Relaxed structures from a DFT study of a Ga vacancy near the interface of Si3N4 on the polar faces of Al0.25Ga0.75N

They can include metastable forms and reference structures, such as a clean host or a free molecule. Learned potentials proposed many of the starting structures, and made any amorphous part.

A periodic cell (Al20Ga54H21N146Si50, charge +4, net moment 1 μB), relaxed in r2SCAN:
291
Lattice="11.4786 0 0 -0.4415 11.4701 0 -0.3003 -0.2072 23.7841" pbc="T T T"
H 7.312 10.382 0.038
N 10.19 1.181 0.494
N 0.044 6.61 0.536
N 9.173 4.381 0.674
N 6.979 1.973 0.799
N 3.818 2.698 0.835
N 0.746 3.501 0.834
N 6.073 5.016 0.76
N 10.552 9.666 0.84
N 4.29 11.07 0.78
N 5.224 8.039 0.909
N 2.1 8.889 0.865
N 1.62 0.388 0.994
N 3.091 5.789 0.953
N 8.301 7.358 0.967
N 7.467 10.433 1.037
Ga 8.742 2.467 1.213
Ga 10.176 7.833 1.283
Al 9.256 10.957 1.333
Ga 6.506 0.276 1.413
Ga 3.347 0.881 1.433
Al 0.396 1.668 1.355
Ga 5.665 3.175 1.376
Ga 2.565 4.08 1.446
Ga 10.955 4.851 1.385
Ga 7.818 5.519 1.382
Al 4.75 6.258 1.431
Ga 1.785 7.032 1.375
Al 0.816 10.166 1.448
Ga 6.95 8.652 1.489
Ga 3.874 9.329 1.491
N 8.781 2.479 3.248
N 0.347 1.735 3.28
N 10.959 4.818 3.295
N 10.119 7.8 3.303
N 9.231 10.888 3.286
N 6.507 0.19 3.376
N 3.467 0.932 3.395
N 5.645 3.307 3.351
N 2.565 4.04 3.403
N 7.82 5.511 3.365
N 4.824 6.32 3.364
N 1.73 7.097 3.367
N 3.88 9.308 3.428
N 0.799 10.039 3.392
N 6.95 8.596 3.474
Ga 8.336 7.312 3.586
Ga 1.66 0.421 3.917
Ga 10.099 1.222 3.926
Ga 6.983 2.005 3.897
Ga 9.225 4.244 3.901
Al 6.062 5.038 3.938
Al 3.031 5.813 3.906
Ga 7.442 10.445 3.942
Ga 3.88 2.735 3.97
Ga 0.8 3.499 3.96
Al 5.19 8.059 3.987
Al 2.114 8.826 3.998
Ga 10.505 9.566 3.975
Ga 4.321 11.131 4.027
Ga -0.014 6.553 4.06
N 6.099 5.04 5.837
N 3.04 5.827 5.845
N 1.655 0.391 5.909
N 10.108 1.194 5.891
N 6.982 1.975 5.89
N 3.87 2.725 5.923
N 0.776 3.483 5.923
N 9.275 4.257 5.868
N 0.067 6.439 5.924
N 5.169 8.124 5.881
N 2.139 8.83 5.908
N 7.402 10.502 5.912
N 4.353 11.118 5.992
N 10.437 9.482 6.121
Al 6.497 0.271 6.529
Ga 8.768 2.446 6.505
Ga 5.619 3.219 6.527
Ga 2.555 4.045 6.505
Al 11.022 4.803 6.486
Ga 7.816 5.197 6.546
Ga 4.764 6.307 6.526
Al 1.701 7.049 6.455
Al 3.833 9.373 6.527
Ga 3.42 0.945 6.564
Ga 0.399 1.712 6.569
Ga 6.711 8.906 6.594
Ga 0.856 10.097 6.624
Ga 9.138 10.987 6.607
N 9.78 8.44 6.77
N 9.912 8.278 8.037
N 6.532 0.233 8.43
N 8.753 2.526 8.442
N 10.996 4.768 8.401
N 7.842 5.571 8.382
N 1.768 7.109 8.369
N 6.912 8.66 8.438
N 3.92 9.336 8.411
N 3.43 1.014 8.528
N 0.421 1.692 8.543
N 5.637 3.302 8.481
N 2.618 4.01 8.482
N 4.843 6.325 8.476
N 9.188 10.978 8.521
N 0.886 10.211 8.565
Ga 8.277 7.383 8.915
Ga 9.225 4.31 9.043
Ga 0.153 6.433 9.023
Ga 10.091 1.293 9.145
Ga 6.978 2.014 9.102
Al 3.907 2.762 9.11
Ga 0.872 3.484 9.147
Al 6.095 5.039 9.065
Ga 3.058 5.795 9.101
Al 5.185 8.094 9.057
Ga 7.418 10.463 9.133
Ga 4.304 11.145 9.08
Al 1.746 0.479 9.204
Ga 2.171 8.863 9.151
Ga 10.603 9.856 9.222
N 8.38 7.408 10.812
N 9.197 4.325 10.94
N 6.146 5.017 10.94
N -0.022 6.665 10.886
N 5.216 8.091 10.922
N 3.918 2.773 11.011
N 2.971 5.838 11.049
N 4.268 11.056 11.012
N 1.693 0.467 11.115
N 10.072 1.313 11.071
N 7.044 1.991 11.061
N 0.826 3.506 11.141
N 2.194 8.81 11.094
N 7.435 10.422 11.057
N 10.564 9.777 11.187
Ga 10.964 4.871 11.534
Ga 6.996 8.602 11.548
Ga 6.464 0.179 11.604
Al 8.784 2.591 11.592
Ga 5.684 3.239 11.645
Ga 7.881 5.648 11.562
Ga 4.793 6.278 11.571
Ga 10.103 7.928 11.58
Al 3.941 9.28 11.636
Ga 3.484 0.973 11.736
Al 0.356 1.715 11.685
Al 1.681 7.083 11.68
Ga 2.619 4.048 11.785
Ga 9.127 11.048 11.797
Ga 0.966 10.129 11.896
H 3.699 1.127 13.303
H 0.224 1.52 13.256
N 6.119 0.013 13.426
N 8.94 2.96 13.385
N 10.788 5.221 13.434
N 6.984 8.279 13.419
N 8.08 5.792 13.465
N 5 6.111 13.462
N 1.4 7.136 13.54
N 9.996 7.832 13.461
N 4.062 8.698 13.559
N 2.995 4.23 13.699
N 9.051 -0.006 13.796
N 5.6 3.143 13.751
N 1.566 9.821 13.811
H -0.026 4.551 13.864
Si 9.141 4.582 13.932
H 6.579 3.39 13.954
Si 8.401 7.433 14.002
Si 5.494 7.63 14.046
H 4.263 9.625 13.971
Si -0.218 6.854 14.116
Si 4.61 4.657 14.244
H 0.449 2.679 14.292
Si 2.386 8.339 14.325
H 9.354 10.978 14.363
Si 5.665 1.342 14.461
Si 6.987 11.174 14.489
Si 8.863 1.73 14.565
N 0.536 3.433 14.988
Si 0.893 10.606 15.108
N 7.295 1.379 15.153
Si 2.131 3.957 15.162
N 1.536 0.814 15.362
N 10.67 10.661 15.526
N 9.193 4.343 15.596
N 5.695 7.659 15.749
N 8.469 7.869 15.7
N 4.673 0.511 15.755
N 10.111 1.854 15.762
N 3.314 2.801 15.773
N 6.593 10.176 15.785
N -0.388 6.806 15.858
Si 10.604 3.48 16.032
N 4.738 4.843 15.963
N 2.811 8.044 16.003
Si -0.098 0.815 16.14
Si 3.035 1.172 16.12
H 9.024 5.128 16.213
N 1.951 5.294 16.26
Si 7.041 8.59 16.305
Si 4.377 7.944 16.747
N 1.282 10.022 16.738
Si 9.8 7.593 16.753
Si 5.281 10.876 16.784
Si 4.588 3.373 16.877
H 6.464 2.085 16.951
Si 0.483 5.775 17.016
Si 3.447 5.421 17.065
Si -0.369 10.2 17.151
N 4.239 9.595 17.364
N 11.076 4.222 17.466
Si 2.505 9.172 17.455
N 5.718 2.368 17.593
H 6.807 6.039 17.687
N 2.604 1.356 17.771
N 10.294 8.921 17.792
N -0.13 0.322 17.86
N 9.395 6.437 17.94
N 6.855 0.119 18.035
N 3.493 4.004 18.045
N 4.068 6.716 17.955
N 7.08 8.763 18.012
H 1.929 0.671 18.094
N 0.592 6.76 18.445
H 8.741 2.139 18.516
Si 7.924 5.987 18.644
Si 7.374 10.356 18.746
Si 2.669 2.723 18.802
Si 10.06 3.886 18.91
Si 5.921 1.264 19.032
N 9.649 2.205 18.971
N 8.354 4.423 19.192
Si 10.557 6.515 19.235
N 2.111 8.848 19.183
Si 10.36 0.683 19.275
N 8.98 10.672 19.357
Si 10.107 9.295 19.499
Si 6.5 8.117 19.578
Si 4.273 6.285 19.687
N 4.987 -0.076 19.819
N 1.3 3.02 19.82
Si 1.602 7.268 19.79
N 10.928 4.977 19.935
N 3.827 2.289 19.962
N 5.415 4.894 20.013
N 2.561 5.853 20.112
N 7.491 6.848 20.103
N 4.891 7.922 20.134
N 6.406 2.47 20.242
N 9.882 7.773 20.182
N 6.647 9.742 20.185
N 2.142 0.317 20.34
Si 7.113 4.04 20.29
Si 1.715 10.06 20.426
Si 1.124 4.649 20.466
N -0.027 9.879 20.453
Si 3.773 0.728 20.646
Si 4.897 3.358 20.618
Si 4.779 9.723 20.666
Si 1.124 1.582 20.903
N 10.985 0.925 20.994
H -0.389 10.688 20.974
Si 8.68 7.357 21.334
N 0.699 7.358 21.408
H 0.163 8.227 21.374
N 3.129 9.874 21.53
Si 7.25 10.066 21.789
N 8.366 0.255 22.025
N 7.338 4.32 22.034
N 0.776 4.813 22.183
N 9.543 6.016 22.224
N 8.175 8.706 22.224
H 7.552 0.819 22.301
N 4.065 0.934 22.328
N 4.495 3.638 22.27
N 5.523 10.129 22.279
Si 9.802 1.237 22.359
N 1.659 2.273 22.396
N 10.1 3.016 22.38
H 5.452 6.142 22.395
Si -0.163 6.226 22.484
Si 8.954 4.388 22.674
Si 5.749 4.747 22.779
Si 4.038 10.817 22.805
Si 3.41 2.4 22.893
Si 0.365 3.332 22.89
H 1.859 8.686 23.625
H 10.218 9.46 23.597
H 7.952 7.345 23.734
H 4.946 7.901 23.671

A periodic cell (Al20Ga54H21N146Si50, charge +2, net moment 1 μB), relaxed in r2SCAN:
291
Lattice="11.4786 0 0 -0.4415 11.4701 0 -0.3003 -0.2072 23.7841" pbc="T T T"
H 7.361 10.38 0.041
N 10.197 1.174 0.501
N 0.049 6.606 0.537
N 9.178 4.376 0.674
N 6.987 1.967 0.796
N 3.824 2.692 0.835
N 0.752 3.497 0.835
N 6.081 5.01 0.758
N 10.562 9.661 0.846
N 4.298 11.064 0.781
N 3.103 5.785 0.944
N 5.237 8.035 0.909
N 2.111 8.886 0.867
N 1.627 0.381 0.994
N 8.312 7.355 0.966
N 7.484 10.429 1.043
Ga 8.75 2.461 1.222
Ga 10.187 7.831 1.299
Ga 6.517 0.269 1.413
Ga 3.354 0.875 1.437
Al 0.405 1.662 1.36
Ga 5.673 3.17 1.377
Ga 2.574 4.078 1.446
Ga 10.96 4.847 1.386
Ga 7.825 5.517 1.384
Al 4.761 6.253 1.431
Ga 1.795 7.027 1.374
Al 9.272 10.952 1.357
Ga 6.965 8.648 1.494
Ga 3.886 9.323 1.496
Al 0.824 10.161 1.461
N 8.79 2.474 3.249
N 0.356 1.729 3.281
N 5.654 3.304 3.349
N 10.966 4.813 3.292
N 10.132 7.795 3.311
N 9.248 10.879 3.302
N 6.519 0.185 3.373
N 3.475 0.928 3.395
N 2.574 4.04 3.4
N 7.829 5.509 3.362
N 4.837 6.319 3.361
N 1.745 7.095 3.359
N 3.897 9.303 3.429
N 0.809 10.032 3.397
N 6.966 8.593 3.473
Ga 8.351 7.308 3.603
Ga 1.667 0.414 3.933
Ga 10.109 1.217 3.945
Ga 6.992 2.001 3.906
Ga 9.232 4.24 3.91
Al 6.073 5.035 3.946
Al 3.043 5.812 3.913
Ga 3.888 2.733 3.975
Ga 0.808 3.495 3.967
Al 5.208 8.057 3.999
Al 2.13 8.823 4.005
Ga 10.52 9.552 4.031
Ga 7.456 10.443 3.959
Ga 4.333 11.13 4.034
Ga 0.003 6.545 4.062
N 6.114 5.04 5.838
N 3.063 5.826 5.84
N 1.656 0.379 5.914
N 10.108 1.191 5.9
N 6.986 1.974 5.891
N 3.876 2.723 5.921
N 0.784 3.476 5.921
N 9.278 4.26 5.867
N 0.111 6.415 5.913
N 5.207 8.127 5.888
N 2.167 8.829 5.902
N 7.411 10.505 5.918
N 4.363 11.122 5.99
N 10.436 9.475 6.146
Al 6.51 0.267 6.539
Ga 8.775 2.443 6.514
Ga 5.625 3.222 6.533
Ga 2.56 4.049 6.51
Al 11.03 4.799 6.497
Ga 4.781 6.312 6.537
Al 1.726 7.051 6.463
Al 3.857 9.373 6.533
Ga 3.42 0.941 6.57
Ga 0.4 1.706 6.58
Ga 7.829 5.211 6.565
Ga 6.776 8.886 6.61
Ga 0.842 10.068 6.627
Ga 9.174 10.946 6.612
N 9.769 8.362 6.792
N 10.053 8.117 8.178
N 6.531 0.244 8.434
N 8.75 2.536 8.445
N 10.988 4.81 8.394
N 7.838 5.594 8.393
N 1.752 7.127 8.358
N 3.927 9.348 8.413
N 3.424 1.023 8.527
N 0.418 1.718 8.544
N 5.633 3.314 8.479
N 2.613 4.024 8.472
N 4.833 6.337 8.477
N 6.926 8.668 8.457
N 9.189 10.978 8.53
N 0.868 10.218 8.566
Ga -0.034 6.648 8.871
Ga 8.325 7.416 8.942
Ga 9.231 4.329 9.038
Ga 10.09 1.292 9.143
Ga 6.975 2.028 9.109
Al 3.895 2.78 9.111
Ga 0.851 3.542 9.136
Al 6.089 5.058 9.068
Ga 3.012 5.825 9.092
Al 5.193 8.102 9.061
Ga 2.164 8.869 9.14
Ga 7.422 10.474 9.14
Ga 4.302 11.157 9.085
Al 1.73 0.487 9.2
Ga 10.574 9.807 9.22
N -0.046 6.709 10.829
N 8.363 7.419 10.843
N 9.188 4.341 10.937
N 6.134 5.029 10.939
N 5.209 8.108 10.924
N 3.906 2.793 11.003
N 2.957 5.867 11.029
N 4.261 11.074 11.014
N 1.686 0.487 11.11
N 10.064 1.329 11.068
N 7.037 2.007 11.062
N 0.813 3.533 11.124
N 2.187 8.835 11.086
N 7.426 10.438 11.067
N 10.554 9.794 11.203
Ga 10.966 4.924 11.485
Ga 6.455 0.197 11.613
Al 8.781 2.608 11.588
Ga 7.867 5.658 11.566
Ga 4.773 6.291 11.57
Al 1.65 7.102 11.642
Ga 10.101 7.938 11.588
Ga 6.988 8.614 11.558
Al 3.932 9.294 11.634
Ga 3.474 1 11.732
Al 0.35 1.744 11.67
Ga 5.669 3.254 11.653
Ga 2.601 4.084 11.794
Ga 9.124 11.064 11.797
Ga 0.955 10.147 11.891
H 0.22 1.526 13.239
H 3.704 1.145 13.3
N 6.092 0.027 13.433
N 8.938 2.966 13.383
N 10.798 5.228 13.413
N 6.982 8.288 13.43
N 8.084 5.795 13.468
N 5.009 6.12 13.454
N 1.383 7.168 13.513
N 9.991 7.839 13.472
N 4.059 8.708 13.557
N 5.582 3.158 13.727
N 2.956 4.289 13.657
N 9.026 0.01 13.803
H -0.007 4.558 13.827
N 1.569 9.843 13.811
H 6.553 3.409 13.95
Si 9.155 4.589 13.918
Si 8.398 7.435 14.001
Si 5.49 7.63 14.043
H 4.257 9.635 13.971
Si -0.215 6.859 14.106
Si 4.556 4.667 14.22
H 0.44 2.664 14.285
Si 2.378 8.348 14.308
H 9.324 10.989 14.366
Si 5.608 1.359 14.468
Si 6.959 11.198 14.495
Si 8.84 1.744 14.57
N 0.546 3.414 14.981
Si 2.17 3.906 15.118
Si 0.887 10.613 15.11
N 7.266 1.399 15.153
N 1.517 0.815 15.374
N 10.66 10.655 15.529
N 9.213 4.349 15.582
N 3.369 2.743 15.703
N 5.689 7.661 15.749
N 8.464 7.866 15.704
N 4.657 0.47 15.772
N 10.097 1.853 15.765
N 6.588 10.181 15.787
N 4.71 4.839 15.949
N -0.386 6.8 15.855
Si 10.619 3.474 16.015
N 2.801 8.046 15.993
Si -0.107 0.814 16.14
Si 3.018 1.182 16.141
H 9.044 5.131 16.201
N 1.948 5.258 16.244
Si 7.035 8.593 16.298
Si 9.802 7.586 16.746
Si 4.365 7.927 16.742
N 1.275 10.021 16.744
Si 4.538 3.345 16.843
Si 5.263 10.863 16.781
H 6.432 2.074 16.941
Si 0.496 5.755 17
Si 3.438 5.392 17.056
Si -0.377 10.197 17.149
Si 2.5 9.164 17.447
N 4.236 9.573 17.38
N 11.071 4.211 17.463
N 5.694 2.366 17.589
H 6.801 6.039 17.686
N 2.59 1.348 17.788
N 10.293 8.913 17.793
N -0.154 0.313 17.861
N 9.392 6.431 17.934
N 6.849 0.113 18.037
N 4.048 6.702 17.95
N 7.078 8.761 18.01
N 3.488 4.002 18.057
H 2.028 0.611 18.189
N 0.596 6.745 18.439
H 8.743 2.131 18.504
Si 7.921 5.983 18.639
Si 7.367 10.351 18.743
Si 2.665 2.726 18.792
Si 10.057 3.879 18.902
Si 5.912 1.267 19.014
N 9.637 2.199 18.985
N 8.348 4.42 19.188
Si 10.557 6.506 19.223
N 2.103 8.841 19.186
Si 10.352 0.675 19.274
N 8.973 10.661 19.368
Si 10.105 9.286 19.497
Si 6.494 8.111 19.569
Si 4.264 6.27 19.673
N 4.978 -0.079 19.82
N 1.29 3.014 19.825
Si 1.6 7.26 19.787
N 10.921 4.971 19.933
N 3.802 2.29 19.983
N 5.417 4.894 20.029
N 2.555 5.85 20.125
N 7.489 6.846 20.099
N 4.886 7.912 20.128
N 6.395 2.466 20.238
N 9.886 7.761 20.177
N 6.639 9.735 20.183
Si 7.103 4.037 20.284
N 2.137 0.304 20.363
Si 1.71 10.049 20.433
Si 1.12 4.643 20.462
N -0.033 9.872 20.457
Si 3.769 0.728 20.649
Si 4.888 3.357 20.611
Si 4.774 9.717 20.66
Si 1.122 1.58 20.903
N 10.982 0.919 20.999
H -0.393 10.687 20.971
Si 8.68 7.351 21.324
N 0.698 7.355 21.415
H 0.155 8.219 21.375
N 3.129 9.858 21.536
Si 7.246 10.057 21.784
N 8.366 0.245 22.034
N 7.342 4.311 22.033
N 0.77 4.808 22.182
N 9.541 6.011 22.226
N 8.176 8.699 22.219
H 7.555 0.808 22.318
N 4.066 0.923 22.334
N 4.499 3.631 22.272
N 5.522 10.12 22.278
Si 9.805 1.228 22.361
N 1.66 2.268 22.4
N 10.101 3.008 22.386
H 5.46 6.139 22.401
Si -0.164 6.223 22.483
Si 8.956 4.381 22.672
Si 5.754 4.74 22.773
Si 4.039 10.807 22.805
Si 3.414 2.393 22.891
Si 0.367 3.327 22.891
H 1.868 8.689 23.627
H 10.224 9.457 23.605
H 7.969 7.342 23.733
H 4.961 7.9 23.671

A periodic cell (Al20Ga54H21N146Si50, charge +1, net moment 2 μB), relaxed in r2SCAN:
291
Lattice="11.4786 0 0 -0.4415 11.4701 0 -0.3003 -0.2072 23.7841" pbc="T T T"
H 7.246 10.33 0.022
N 10.187 1.191 0.481
N 0.047 6.612 0.525
N 9.169 4.401 0.684
N 6.98 1.979 0.797
N 3.826 2.7 0.843
N 0.748 3.505 0.837
N 6.09 5.021 0.776
N 10.548 9.67 0.813
N 4.291 11.071 0.781
N 3.101 5.789 0.942
N 8.292 7.366 0.909
N 5.231 8.037 0.911
N 2.109 8.89 0.851
N 1.622 0.394 0.974
N 7.452 10.422 1.007
Ga 8.736 2.491 1.238
Ga 10.145 7.83 1.282
Al 9.236 10.957 1.305
Ga 6.517 0.277 1.421
Ga 3.346 0.882 1.444
Al 0.393 1.667 1.358
Ga 5.678 3.189 1.403
Ga 10.953 4.858 1.395
Ga 7.836 5.57 1.447
Al 4.759 6.26 1.446
Ga 1.789 7.032 1.373
Al 0.815 10.166 1.427
Ga 2.572 4.085 1.457
Ga 6.975 8.629 1.529
Ga 3.885 9.322 1.495
N 10.129 7.788 3.234
N 9.209 10.911 3.238
N 0.342 1.733 3.278
N 8.78 2.504 3.258
N 10.966 4.817 3.296
N 6.501 0.209 3.372
N 3.459 0.941 3.401
N 5.655 3.33 3.371
N 2.569 4.043 3.408
N 7.841 5.567 3.389
N 4.828 6.325 3.37
N 1.744 7.095 3.356
N 6.946 8.61 3.45
N 3.878 9.313 3.426
N 0.806 10.04 3.36
Ga 1.648 0.411 3.921
Ga 10.084 1.222 3.933
Ga 6.986 2.015 3.922
Ga 9.216 4.279 3.937
Al 3.043 5.817 3.921
Ga 8.383 7.376 3.919
Ga 10.483 9.559 3.898
Ga 3.891 2.744 3.987
Ga 0.797 3.5 3.967
Al 6.1 5.07 3.974
Ga -0.018 6.57 4.041
Al 5.207 8.073 3.999
Al 2.115 8.825 3.992
Ga 7.427 10.441 3.954
Ga 4.321 11.136 4.031
N 1.617 0.344 5.91
N 10.076 1.189 5.898
N 6.976 1.972 5.9
N 3.894 2.727 5.936
N 0.783 3.464 5.927
N 9.273 4.298 5.894
N 6.183 5.095 5.867
N 3.056 5.819 5.852
N 0.099 6.412 5.903
N 8.504 7.605 5.893
N 5.19 8.136 5.888
N 2.138 8.817 5.9
N 10.251 9.393 5.912
N 7.364 10.497 5.916
N 4.338 11.122 5.987
Al 6.5 0.244 6.528
Ga 8.752 2.502 6.498
Ga 5.676 3.282 6.518
Ga 2.564 4.038 6.504
Al 11.025 4.793 6.489
Ga 7.975 5.612 6.476
Ga 4.797 6.319 6.51
Al 1.71 7.036 6.46
Ga 6.93 8.716 6.494
Al 3.863 9.36 6.516
Ga 3.406 0.93 6.55
Ga 0.369 1.689 6.557
N 9.615 8.246 6.557
Ga 0.745 10.004 6.557
Ga 9.128 10.916 6.556
N 6.523 0.226 8.436
N 8.751 2.509 8.447
N 10.996 4.776 8.41
N 7.868 5.599 8.406
N 1.737 7.094 8.373
N 6.944 8.646 8.436
N 3.908 9.33 8.41
N 3.404 0.993 8.518
N 0.405 1.682 8.535
N 5.636 3.302 8.48
N 2.611 4.002 8.477
N 4.838 6.325 8.474
N 0.801 10.148 8.525
N 9.197 10.902 8.506
Ga 9.212 4.314 9.021
Al 6.116 5.046 9.035
Ga 0.033 6.531 9.003
Ga 8.268 7.382 9.014
Al 5.207 8.096 9.03
Ga 10.075 1.254 9.12
Ga 6.972 2.01 9.091
Al 3.9 2.756 9.089
Ga 0.856 3.494 9.133
Ga 3.04 5.798 9.086
Ga 2.152 8.842 9.124
Ga 7.404 10.43 9.106
Ga 4.296 11.136 9.067
Al 1.711 0.447 9.165
Ga 10.563 9.814 9.308
N 9.194 4.319 10.94
N 6.143 5.014 10.927
N -0.021 6.653 10.918
N 8.363 7.405 10.902
N 5.216 8.095 10.911
N 3.907 2.768 10.99
N 2.969 5.843 11.031
N 4.259 11.053 11.005
N 1.681 0.446 11.083
N 10.06 1.3 11.058
N 7.037 1.99 11.058
N 0.82 3.493 11.13
N 2.181 8.811 11.083
N 7.425 10.425 11.056
N 10.555 9.783 11.264
Ga 10.967 4.862 11.523
Ga 6.452 0.184 11.598
Al 8.78 2.587 11.58
Ga 5.669 3.238 11.63
Ga 7.868 5.623 11.579
Ga 4.789 6.276 11.555
Ga 10.111 7.911 11.608
Ga 6.979 8.614 11.57
Al 3.932 9.274 11.615
Ga 3.47 0.976 11.709
Al 0.35 1.703 11.656
Al 1.68 7.075 11.674
Ga 2.609 4.057 11.786
Ga 9.105 11.054 11.813
Ga 0.969 10.128 11.908
H 0.229 1.486 13.229
H 3.672 1.119 13.281
N 6.093 0.025 13.427
N 8.944 2.95 13.381
N 10.8 5.205 13.44
N 5.014 6.11 13.448
N 6.984 8.279 13.441
N 8.084 5.778 13.483
N 1.393 7.155 13.537
N 9.997 7.819 13.49
N 4.061 8.696 13.553
N 5.578 3.147 13.721
N 2.955 4.28 13.653
N 9.024 -0.002 13.81
N 1.578 9.833 13.821
H 6.551 3.399 13.936
H -0.01 4.535 13.864
Si 9.154 4.57 13.931
Si 8.399 7.42 14.009
Si 5.49 7.618 14.044
H 4.262 9.627 13.957
Si -0.209 6.842 14.12
Si 4.557 4.659 14.214
H 0.447 2.647 14.293
Si 2.386 8.341 14.32
H 9.324 10.977 14.372
Si 5.613 1.355 14.466
Si 6.955 11.191 14.494
Si 8.842 1.734 14.573
N 0.551 3.395 14.991
Si 2.174 3.899 15.118
Si 0.894 10.606 15.116
N 7.267 1.393 15.152
N 1.524 0.807 15.378
N 10.666 10.649 15.531
N 9.207 4.325 15.595
N 3.374 2.738 15.701
N 8.465 7.859 15.71
N 4.661 0.467 15.771
N 10.1 1.84 15.766
N 5.69 7.657 15.752
N 6.587 10.178 15.787
N 4.709 4.838 15.943
N -0.384 6.791 15.865
Si 10.621 3.46 16.025
N 2.807 8.042 16.002
Si -0.101 0.807 16.143
Si 3.023 1.179 16.144
H 9.04 5.111 16.211
N 1.95 5.254 16.241
Si 7.036 8.59 16.3
Si 4.371 7.926 16.749
N 1.279 10.015 16.749
Si 4.54 3.346 16.841
Si 9.804 7.582 16.752
Si 5.266 10.864 16.785
H 6.434 2.075 16.941
Si 0.5 5.749 17.006
Si 3.441 5.394 17.055
Si -0.372 10.195 17.155
N 4.24 9.574 17.382
N 11.076 4.206 17.467
Si 2.505 9.162 17.456
N 5.697 2.369 17.587
H 6.81 6.039 17.69
N 2.595 1.351 17.79
N 10.294 8.913 17.794
N -0.148 0.312 17.863
N 9.397 6.427 17.939
N 6.848 0.119 18.035
N 4.054 6.7 17.952
N 7.08 8.765 18.01
N 3.489 4.002 18.051
H 2.04 0.612 18.196
N 0.604 6.745 18.439
H 8.735 2.135 18.522
Si 7.926 5.986 18.649
Si 7.368 10.358 18.742
Si 2.671 2.729 18.796
Si 10.06 3.88 18.909
Si 5.91 1.275 19.018
N 9.642 2.201 18.978
N 8.353 4.423 19.198
Si 10.567 6.506 19.225
N 2.105 8.844 19.19
Si 10.358 0.679 19.281
N 8.975 10.666 19.362
Si 10.106 9.29 19.5
Si 6.498 8.119 19.576
Si 4.272 6.272 19.678
N 4.976 -0.07 19.815
N 1.296 3.018 19.824
Si 1.604 7.261 19.794
N 10.93 4.972 19.931
N 3.813 2.297 19.98
N 5.421 4.898 20.023
N 2.562 5.852 20.126
N 7.496 6.856 20.101
N 4.89 7.918 20.127
N 6.4 2.472 20.239
N 9.897 7.763 20.171
N 6.636 9.748 20.178
Si 7.108 4.043 20.298
N 2.139 0.312 20.363
Si 1.714 10.057 20.437
Si 1.125 4.645 20.468
N -0.031 9.881 20.454
Si 4.893 3.365 20.62
Si 3.771 0.736 20.654
Si 4.777 9.729 20.662
Si 1.124 1.587 20.91
N 10.983 0.929 21
H -0.391 10.695 20.971
Si 8.693 7.365 21.324
N 0.704 7.358 21.411
H 0.161 8.222 21.373
N 3.132 9.868 21.534
Si 7.257 10.084 21.777
N 8.362 0.275 22.016
N 7.343 4.319 22.039
N 0.776 4.814 22.181
N 9.546 6.021 22.216
N 8.204 8.737 22.181
H 7.554 0.827 22.326
N 4.068 0.934 22.334
N 4.505 3.639 22.278
N 5.526 10.139 22.269
Si 9.801 1.25 22.372
N 1.665 2.281 22.4
N 10.102 3.028 22.383
H 5.464 6.136 22.404
Si -0.16 6.228 22.493
Si 8.953 4.399 22.69
Si 5.762 4.745 22.802
Si 4.041 10.818 22.813
Si 3.419 2.403 22.904
Si 0.368 3.338 22.897
H 1.877 8.678 23.612
H 10.206 9.459 23.572
H 7.919 7.315 23.681
H 4.956 7.891 23.674
